## hexagonal lithium borocarbide (LiBC) in #194, temperature: 300
DFT-r2SCAN results
r2SCAN BTE lattice thermal conductivity along c at 300 K: 27.18 W/m·K
r2SCAN gain in phonon thermal conductivity at 300 K with all elements monoisotopic: 13.5 %

## triclinic ZrTiNb2O6N2 in #2
DD-RSH-CAM with spin-orbit coupling results
calculated bandgap energy: 3.6 eV

## trigonal Po2Te in #164
DFT-r2SCAN results
modulus of rigidity: 12 GPa
Young's modulus (Y): 30 GPa

## trigonal Zr5Al3 in #164, spin-orbit: if heavy
anisotropic Eliashberg theory in r2SCAN results
superconducting transition temperature from anisotropic Eliashberg theory in r2SCAN, including any correction for spin-orbit coupling: 1.8 K

## (10-11)-oriented rhombohedral AsPO4 surface in #146
r2SCAN+rVV10 results
remark: perhaps lowered by a distortion
surface energy: 0.7 J m⁻²

## monoclinic Pb3BiAuS5 in #8
HSE06 with spin-orbit coupling results
HSE06 k-linear spin-splitting coefficient at the CBM: 0.38 eV Å
overall weight of one spin axis in the CB-edge spin texture with the HSE06 hybrid functional: 69 %
offset of the smallest direct gap above the band gap from the HSE06 hybrid functional with spin-orbit interaction: 0.14 eV
HSE06-calculated overall uniaxial share of spin polarisation at the valence band edge: 67 %
ΔE_valley (VBM, HSE06): 0.000 meV
Rashba contribution to the spin texture at the conduction band edge (HSE06): 16 %

## tetragonal Cu2ZnTiS4 in #82
DFT-HSE06 results
calculated bandgap energy: 1.8 eV

## zincblende silicon carbide
DFT-HSE06 results
calculated bandgap energy: 2.2 eV
lab value: band gap = 2.3 eV (β (cubic, 3C))